Simulation summary

[DFT-PBEsol] Ni8 Ru1(101) [I4/mmm, #139], film 12.7 angstroms in thickness: surface energy = 2.75 J/m2
[r2SCAN+rVV10] Ni1 P1 Ta4(101) [P4/mcc, #124], film 3.8 angstroms in thickness: surface energy = 2.77 J/m2
[DFT-PBEsol] Pt2 Pu1 Si2(100) [P4/nmm, #129], film 6.3 angstroms in thickness (remark: not the ground state): surface energy = 1.56 J/m2
[DFT-HSE06] Co2ZnSn4 [R-3m], (10-11) surface, 3.6 Å film (remark: doubtful: it includes the strain energy of another functional's geometry): surface energy = 0.93 J/m2
[DFT-PBEsol] ordered Cs₀.₅Li₀.₅I(100) [Immm, #71], film 11.7 angstroms in thickness: surface energy = 0.17 J/m2
[PET-MAD-S 1.6 (machine-learned potential)] ordered In₀.₆Ga₀.₄P₀.₂Sb₀.₈(010) [Imm2, #44], film 8.8 angstroms in thickness: surface energy = 0.51 J/m2
[DFT-r2SCAN] Cs2 I4 Mg1(100) [I4/mmm, #139], film 5.8 angstroms in thickness: surface energy = 0.10 J/m2
[DFT-r2SCAN] ordered Cd₀.₂₅Hg₀.₇₅Se₀.₅Te₀.₅(11-20) [R3m, #160], film 4.5 angstroms in thickness: surface energy = 0.15 J/m2
[r2SCAN+rVV10] C1 Cr1 Mo1 N1(11-20) [P-3m1, #164], film 6.9 angstroms in thickness (remark: doubtful: it includes the strain energy of another functional's geometry): surface energy = 3.25 J/m2
[HSEsol] Ag1 Au1 Sb1(110) [F-43m, #216], film 18.2 angstroms in thickness (remark: doubtful: it includes the strain energy of another functional's geometry): surface energy = 0.60 J/m2
[TM] Cd1 O3 Sn1 Zn1(010) [P2₁/m, #11], film 8.8 angstroms in thickness (remark: doubtful: it includes the strain energy of another functional's geometry): surface energy = 0.74 J/m2
[HSEsol] Ag4 In1 Sc5(110) [P4/mmm, #123], film 4.8 angstroms in thickness (remark: doubtful: it includes the strain energy of another functional's geometry): surface energy = 1.29 J/m2
[PBEsol+D3(BJ)] As1 In4 N3(11-20) [P3m1, #156], film 5.5 angstroms in thickness (remark: doubtful: it includes the strain energy of another functional's geometry): surface energy = 1.23 J/m2
[DFT-r2SCAN] Au6 Ni1 Pd1(100) [I4/mmm, #139], film 8.1 angstroms in thickness: surface energy = 1.24 J/m2
[optB88-vdW] Ge2 La3 Ni3(001) [Cmcm, #63], film 7.9 angstroms in thickness (remark: doubtful: it includes the strain energy of another functional's geometry): surface energy = 1.44 J/m2
[MACE-MPA-0 (machine-learned potential)] Mo1 Si2 Ta2(100) [P4/mbm, #127], film 6.5 angstroms in thickness: surface energy = 2.58 J/m2